PBEsol predicts that Na2SnBr4 (Cmmm) has a bulk elastic modulus of 13 GPa. LDA gives Zr4Mo4Al3Ga (Amm2) (+2.4% biaxial strain in the (001) plane) a near-Fermi-level density of states (DOS, window half-width ≈ 0.4 eV) of 0.579 states/eV per atom. HSE06 predicts that BaTa2S6 (P-31m, trigonal) has a calculated minimum direct band gap of 2.362 eV. LDA gives YVS4 (P-1, triclinic) (under an applied pressure of 3 GPa) an average volume per atom of 20.4 A^3/atom. LDA predicts that Y2SbO2 (I4/mmm, tetragonal) has an average volume per atom of 18.5 A^3/atom. PET-OMat-S (machine-learned potential) gives ordered Sr0.5Ca0.5Sc2O4 (F-43m, cubic) (+1.5% equibiaxial strain in (110)) an E_strain of 3.980 meV per atom and an average of the two in-plane principal stresses (tension taken as positive) of 3.155 GPa. r2SCAN predicts that Sn2Ge2RuP4 (P1, triclinic) has a m_e* of 0.21 m_0. MACE-MPA-0 (machine-learned potential) predicts that Gd5AsSb4 (I4/mmm) has a heat of formation of -1.22 eV/atom. MS-PBEl predicts that Ga4N3As (P3m1, trigonal) ((10-10)-plane biaxial strain: +3%, cell clamped out of plane) has a near-Fermi-level density of states (DOS, window half-width ≈ 0.2 eV) of 0.096 states/eV per atom. PET-OMat-S (machine-learned potential) predicts that CuIr3 (Cmmm, orthorhombic) (+1.2% uniaxial strain parallel to [100]) has an E_strain of 1.789 meV per atom and a uniaxial stress (tension positive) of 3.287 GPa. optB88-vdW predicts that HfPtSe3Te (P3m1, trigonal) has a heat of formation of -0.89 eV/atom. WC predicts that CaInLiS3 (C2/m, monoclinic) (remark: doubtful: it includes the strain energy of another functional's geometry) has a heat of formation of -1.40 eV/atom. PBEsol gives ordered In0.8Al0.2As (R3m, rhombohedral) a single-crystal elastic constant C44 of 24.91 GPa, a Poisson's ratio from the Hill-averaged bulk and shear moduli of 0.291, an estimated Vickers hardness (empirical correlation) of 4.266 GPa, an isotropic aggregate V_P of 4.260 km/s, a speed of sound (shear waves, polycrystal) of 2.313 km/s and a θ_D from elastic constants of 255.9 K. r2SCAN gives MgSiPAs (I212121, orthorhombic) a lowest ω_opt(Γ) (< 0 if imaginary) of 103.7 1/cm. PET-OMat-S (machine-learned potential) gives YMn2Pb2 (I4/mmm, tetragonal) (remark: not the ground state) a bulk elastic modulus of 47 GPa. PBEsol predicts that HfIrRhSn (I-4m2, tetragonal) has a lowest ω_opt(Γ) (< 0 if imaginary) of 110.3 1/cm. r2SCAN predicts that CaZnIn (C2/m, monoclinic) has a theoretical density of 5.145 g/cm3, an average nearest-neighbor distance ⟨d_NN⟩ of 2.839 Å, a unit-cell edge length a of 10.98 Å, a cell parameter along the b axis of 4.640 Å, a c-axis length of 7.451 Å and a conventional-cell β of 131.5 °. PBEsol predicts that Ga6N2P3As (P3m1, trigonal) (remark: without LO-TO splitting) has a highest optical phonon frequency at Γ of 604 1/cm. LDA predicts that alpha-plumbic oxide (remark: doubtful: it relaxed to a cell whose proportions differ from the given one's by over 8%) has a heat of formation of -1.08 eV/atom. When PbO2 (Pbcn) is measured, the formation enthalpy is -265.95 kJ/mol (α (columbite type)). PBEsol predicts that InNiSb (F-43m, cubic) has an average volume per atom of 19.7 A^3/atom. r2SCAN gives ordered BaS0.5Te0.5 (R-3m, rhombohedral) a unit-cell edge length a of 4.751 Å, a c-axis length of 23.45 Å, a theoretical density of 4.720 g/cm3 and an average nearest-neighbor distance ⟨d_NN⟩ of 3.319 Å. PBEsol predicts that CsBiSTe (R3m, rhombohedral) has a heat of formation of -0.71 eV/atom. LDA gives NaLiScMnSe4 (P2/m, monoclinic) a net magnetic moment μ of 0.50 μB per atom. HSE06 gives Sc4Zr2In2ON (I4/mmm) a heat of formation of -1.27 eV/atom.